Calculations on TiCpCl3 dechlorination (TiCpCl3* + AlH₂* → TiCpCl2* + AlH₂Cl*) on the Al termination of γ-TiAl(110) with harmonic transition-state theory on optB88-vdW//rev-vdW-DF2 (remark: the same calculation in rev-vdW-DF2 missed its lab check on barriers) yield a log10 of the site-normalized forward rate constant in s⁻¹ at unit coverages, 200 °C of 9.3, a log10 of the site-normalized forward rate constant in s⁻¹ at unit coverages, 300 °C of 9.8 and a log10 of the site-normalized forward rate constant in s⁻¹ at unit coverages, 400 °C of 10.2.
With r²SCAN on HSE06 geometries, we obtain for a N–N defect pair (Nᵢ–Nᵢ) in wurtzite GaN [#186] (q = +1, S = 1/2, approximately C1 symmetry) a summed spin population Σρ(Ga) of 0.07 electrons and a summed spin population Σρ(N) of 0.93 electrons.
Calculations on Sn diffusing interstitially in 3C-SiC (path: the lowest for long-range travel, charge +4) with DFT-r2SCAN (remark: a rival form or path lies close; not checked against measurements) yield a lowest principal value of the elastic dipole difference, saddle point minus orientation-averaged ground state (positive = expansive) of -7.8 eV, an intermediate principal component of the activation elastic dipole, saddle point minus orientation-averaged ground state (positive if it expands the crystal) of -3.0 eV and a largest principal value of the saddle-point elastic dipole tensor relative to the orientationally averaged ground-state dipole tensor (positive for lattice expansion) of 20.8 eV.
With r²SCAN-D4//ωB97X-D3(BJ), we obtain for the gas-phase ion-pair formation e⁻ + Nb(NEt2) → Nb⁻ + NEt2⁺ (rearranged) + e⁻ (remark: not checked against measurements; an atom's spin-orbit lowering may be too small) a reaction threshold energy from thermochemistry at 0 K of 8.08 eV.
With PBE0-D3(BJ)//ωB97X-D3(BJ), we obtain for the gas-phase dissociative ionization e⁻ + GaF2(OH) → GaF2⁺ + OH + 2 e⁻ (remark: not checked against measurements) a reaction threshold energy from thermochemistry at 0 K of 13.36 eV.
Calculations on an O vacancy with 2 La in place of 2 Hf beside it (charge -1; spin moment 1 μB; 0.9 Å into the monoclinic HfO2 from the interface; nearest its centre are La at 1.8 Å, La at 1.9 Å and O at 2.3 Å) in a stack of m-HfO₂(001) on a-SiO₂ with PBEsol on HSE06 geometries (remark: atoms' shifts narrowly missed their lab check; one small model of the interface; includes a wider rearrangement of the stack) yield an initial-state O 1s binding energy shift due to the defect, for a single atom 2.3 Å from the defect centre of -0.26 eV, an initial-state O 1s binding energy shift due to the defect, for a single atom 2.6 Å from the defect centre of -1.27 eV, an initial-state O 1s binding energy shift due to the defect, for a single atom 2.8 Å from the defect centre of -0.65 eV, a defect-induced chemical shift of the oxygen 1s binding energy (initial state, one atom, 3rd highest value among 3 environments at 2.9 Å from the defect centre) of -0.65 eV, an initial-state O 1s core-level shift (CLS) in binding energy due to the defect for a single atom at 2.9 Å from its centre (2nd highest in value of 3 inequivalent sites there) of -0.08 eV and an initial-state ΔBE(O 1s) due to the defect (single atom, highest ΔBE of 3 site types 2.9 Å from defect center) of 0.00 eV.
Calculations on the VH₃⁺ (rearranged) + O + 2e⁻ channel in the electron ionization of gas-phase V(O)H₃ with ωB97M-V//ωB97X-D3(BJ) (remark: not checked against measurements; unsure, as CCSD(T) disagrees) yield a reaction threshold energy from thermochemistry at 0 K of 12.67 eV.
With DFT-HSE06, we obtain for Mo replacing Hf in ferroelectric orthorhombic HfO₂ (remark: less sure for a partly filled d or f shell; the host's gap may be too narrow) an E(+/2+) - E_VBM of 2.14 eV, an E_CBM - E(+/2+) of 3.94 eV, an E(0/+) - E_VBM of 2.55 eV, an E_CBM - E(0/+) of 3.53 eV, an E(-/0) - E_VBM of 3.94 eV and an E_CBM - E(-/0) of 2.13 eV.